| compound | system | functional | remark | result |
|---|---|---|---|---|
| gas-phase reaction GeH3(tBu) → GeH2 + isobutane | - | CCSD(T)//PBE0-D3(BJ) | the same calculation in ωB97M-V missed its lab check | single-step barrier height in enthalpy at 298 K 234.0 kJ mol⁻¹ |
| gas-phase reaction SiI3CH2CHCH2 → SiI2CHCHCH2 + HI | - | rev-vdW-DF2//PBE0-D3(BJ) | the same calculation in ωB97M-V missed its lab check on main-group barriers; the saddle lies below the separated products | activation enthalpy of an individual reaction step at 298 K 240.3 kJ mol⁻¹ |
| gas-phase reaction MoF5 + NH3 → MoF4(NH2) + HF | - | CCSD(T)//PBE0-D3(BJ) | not checked against measurements; the reactants first form a complex; the barrier from the reactants' complex may be much higher | apparent enthalpy barrier of the single step at 298 K, relative to infinitely separated reactants -11.1 kJ mol⁻¹ |
| gas-phase reaction SiH3(GeH3) → SiH2 + GeH4 | - | CCSD(T)//ωB97M-V | the same calculation in ωB97M-V missed its lab check; the saddle lies below the separated products | single-step barrier height in enthalpy at 298 K 206.2 kJ mol⁻¹ |
| the gas-phase reaction CH3CH(OH)CH2NCH2 → CH2CHCH2NCH2 + H2O | - | rev-vdW-DF2//PBE0-D3(BJ) | the same calculation in ωB97M-V missed its lab check on main-group barriers | activation enthalpy of an individual reaction step at 298 K 238.5 kJ mol⁻¹ |
| gas-phase reaction Cu(dmap) + H2O → Cu(OH) + Hdmap | dmap: 1-dimethylamino-2-propoxo | ωB97M(2)//PBE0-D3(BJ) | not checked against measurements; the saddle lies below the separated products; the reactants first form a complex; the barrier from the reactants' complex may be much higher | apparent enthalpy barrier of the single step at 298 K, relative to infinitely separated reactants -78.9 kJ mol⁻¹ |
| gas-phase formation of SiCl₃OCH(CH₃)₂ and H₂ from SiHCl₃ and CH₃CH(CH₃)OH by protonolysis | - | PW6B95-D3(BJ)//ωB97X-D3(BJ) | the same calculation in ωB97M-V missed its lab check on activation energies | enthalpy barrier at 298 K with respect to the free reactants on the singlet potential energy surface 105.4 kJ mol⁻¹ |
| gas-phase reaction Zn(iPr-amd)(C2H5) → ZnH(iPr-amd) + C2H4 | iPr-amd: N,N'-diisopropylacetamidinate | ωB97M(2)//PBE0-D3(BJ) | the same calculation in ωB97M-V missed its lab check on main-group barriers | activation enthalpy of an individual reaction step at 298 K 191.4 kJ mol⁻¹ |
| gas-phase reaction SiHMe(OEt)2 + HF → SiHMeF(OEt) + EtOH | - | CCSD(T)//PBE0-D3(BJ) | not checked against measurements; the barrier from the reactants' complex may be much higher | apparent enthalpy barrier of the single step at 298 K, relative to infinitely separated reactants 54.5 kJ mol⁻¹ |
| the gas-phase reaction Ta(NEt2)5 + H2S → Ta(NEt2)4(SH) + HNEt2 | - | r²SCAN-D4//PBE0-D3(BJ) | not checked against measurements; the barrier from the reactants' complex may be much higher | apparent enthalpy barrier of the single step at 298 K, relative to infinitely separated reactants 23.8 kJ mol⁻¹ |
| the gas-phase reaction MoOF4 + Si(CH3)(OSiH3)3 → MoO(CH3)F3 + SiF(OSiH3)3 | second reactant: a molecular model of a methyl; surface modeled: a low-k organosilicate | PW6B95-D3(BJ)//ωB97X-D3(BJ) (ωB97X-V for some structures) | not checked against measurements; another of the model's groups binds in the highest saddle, which may lie too low | enthalpy barrier at 298 K with respect to the free reactants on the singlet potential energy surface 145.0 kJ mol⁻¹ |
| gas-phase reaction SiMe3(NEt2) + NH3 → SiMe2(NH2)(NEt2) + CH4 | - | ωB97M(2)//PBE0-D3(BJ) | not checked against measurements; the barrier from the reactants' complex may be much higher | apparent enthalpy barrier of the single step at 298 K, relative to infinitely separated reactants 218.3 kJ mol⁻¹ |